First-principles data

crystal & space group & functional & formation energy [eV atom⁻¹] \\
\hline
scandium niobium carbide (ScNbC2) & P4/mmm & DFT-r2SCAN & -0.76 \\
SnSi4C5 & P3m1 & DFT-PBEsol & 0.05 \\